DFT results

At the r²SCAN+D3(BJ)-ATM level, MgV4O8 in Pm, #6 shows an electronic DOS in a window of about ±0.4 eV centered on the Fermi energy of 0.415 states/eV per atom, a spin polarisation near the Fermi level of 100 % and a largest atomic spin magnetic moment of 1.392 Bohr magnetons.